Formula, Space group, Functional, Result
ZrHg3Se2Br6, #14, r2SCAN+rVV10, average Bader volume of Hg 24.7 Å^3; average Bader volume of Zr 12.7 Å^3; average Bader volume of Se 28.3 Å^3; average Bader volume of Br 35.3 Å^3
UAsP, #129, r2SCAN meta-GGA, average Bader volume of U 19.2 Å^3; average Bader volume of As 20.3 Å^3; average Bader volume of P 22.4 Å^3
MnSrNa2Br8, #10, r2SCAN+U+rVV10, average Bader volume of Na 9.4 Å^3; average Bader volume of Sr 20.0 Å^3; average Bader volume of Mn 10.0 Å^3; average Bader volume of Br 38.0 Å^3
Sn2LaTe4, #63, r2SCAN+rVV10, average Bader volume of La 24.4 Å^3; average Bader volume of Sn 23.7 Å^3; average Bader volume of Te 40.1 Å^3
Ba2UO4, Pbam, r2SCAN+U, average Bader volume of Ba 24.2 Å^3; average Bader volume of U 18.0 Å^3; average Bader volume of O 16.0 Å^3
Bi2SnCa4, #12, r2SCAN+rVV10, average Bader volume of Ca 16.6 Å^3; average Bader volume of Sn 51.4 Å^3; average Bader volume of Bi 55.8 Å^3
AlTi2, #63, r2SCAN meta-GGA, average Bader volume of Ti 14.4 Å^3; average Bader volume of Al 21.1 Å^3
MoTl2RbF6, #14, r2SCAN+U, average Bader volume of Rb 25.7 Å^3; average Bader volume of Tl 31.1 Å^3; average Bader volume of Mo 12.8 Å^3; average Bader volume of F 15.9 Å^3
NiRh2Ir, Pmmm, r2SCAN meta-GGA, average Bader volume of Ni 10.4 Å^3; average Bader volume of Rh 13.6 Å^3; average Bader volume of Ir 15.0 Å^3
Mn2HgCs3Br9, #160, r2SCAN+U+rVV10, average Bader volume of Cs 38.9 Å^3; average Bader volume of Hg 20.2 Å^3; average Bader volume of Mn 11.9 Å^3; average Bader volume of Br 36.8 Å^3
RaP3, #14, r2SCAN+rVV10, average Bader volume of Ra 30.7 Å^3; average Bader volume of P 24.8 Å^3
C18H4N2O4, #14, r2SCAN+rVV10, average Bader volume of C 9.1 Å^3; average Bader volume of H 5.8 Å^3; average Bader volume of O 17.0 Å^3; average Bader volume of N 23.0 Å^3
PaKRb2S4, #10, r2SCAN+rVV10, average Bader volume of Rb 29.3 Å^3; average Bader volume of K 20.2 Å^3; average Bader volume of Pa 19.4 Å^3; average Bader volume of S 35.2 Å^3
Al3YbSrO7, #35, r2SCAN meta-GGA, average Bader volume of Sr 16.9 Å^3; average Bader volume of Yb 13.0 Å^3; average Bader volume of Al 3.5 Å^3; average Bader volume of O 16.2 Å^3
La2CuAl, Imm2, r2SCAN meta-GGA, average Bader volume of La 25.6 Å^3; average Bader volume of Cu 24.7 Å^3; average Bader volume of Al 22.9 Å^3
Au2Pd7La3, #166, r2SCAN meta-GGA, average Bader volume of La 21.2 Å^3; average Bader volume of Pd 18.8 Å^3; average Bader volume of Au 20.5 Å^3
In6PoO12, #148, r2SCAN meta-GGA, average Bader volume of In 11.9 Å^3; average Bader volume of Po 11.8 Å^3; average Bader volume of O 13.1 Å^3
GaCu4Sr2Si3, #115, r2SCAN meta-GGA, average Bader volume of Sr 17.2 Å^3; average Bader volume of Cu 16.0 Å^3; average Bader volume of Ga 17.4 Å^3; average Bader volume of Si 19.8 Å^3
CoMn2V3P6O24, #1, r2SCAN+U, average Bader volume of Co 8.7 Å^3; average Bader volume of Mn 11.4 Å^3; average Bader volume of V 6.9 Å^3; average Bader volume of P 2.8 Å^3; average Bader volume of O 15.1 Å^3
Zn5Pt4Sr2, #69, r2SCAN meta-GGA, average Bader volume of Sr 18.8 Å^3; average Bader volume of Pt 25.2 Å^3; average Bader volume of Zn 15.2 Å^3
Fe2O7C2, #15, r2SCAN+U+rVV10, average Bader volume of Fe 9.0 Å^3; average Bader volume of C 3.0 Å^3; average Bader volume of O 15.4 Å^3
InNpI4, C2/c, r2SCAN+rVV10, average Bader volume of In 32.5 Å^3; average Bader volume of Np 23.5 Å^3; average Bader volume of I 50.8 Å^3
Si, #8, r2SCAN meta-GGA, average Bader volume of Si 21.4 Å^3
PuCrMgO6, #163, r2SCAN+U, average Bader volume of Mg 4.5 Å^3; average Bader volume of Cr 7.1 Å^3; average Bader volume of Pu 13.4 Å^3; average Bader volume of O 12.3 Å^3